Simulation summary

When AlAs (biaxial ε∥ = -2%, (001) plane) is calculated with DFT-PBE, the strain energy is 6.634 meV/atom and the average in-plane stress (tensile positive) is -2.287 GPa.